Simulation summary

Compound	System	Functional	Remark	Result
H-terminated Si(110) (one H per top-layer Si atom)	reaction SnCl4 → SnCl3* + Cl* (opening one of the surface's Si-Si bonds), 1.25 nm² cell	optB88-vdW//r2SCAN+rVV10	r2SCAN+rVV10 missed its lab check on barriers; a lower path may exist	reaction barrier from the adsorbed state 2.04 eV; ΔE_TS (vs. separated reactants) 1.57 eV
amorphous SiO2 surface with an OH density of 4.1 nm⁻²	etch step (*O)3Si(OH) + HF(g) + H2O(g) → (*O)2SiF(OH) + *OH + H2O(g) (HF breaking the Si-O back bond, with H2O as the proton's relay), at a site where one Si atom starts bonded to O at 1.59, O at 1.61, O at 1.64, O at 1.65 Å, 1.45 nm² cell	ωB97M-V//r2SCAN+rVV10 with a CCSD(T) cluster correction	r2SCAN+rVV10 missed its lab check on barriers; one patch of a glass that a learned potential made; one site of one small amorphous model; the surface is metastable, as it has a lower form	energy barrier from the adsorbed state 1.02 eV; apparent activation barrier relative to the separated reactants -0.21 eV; reverse reaction barrier with the products still adsorbed 1.59 eV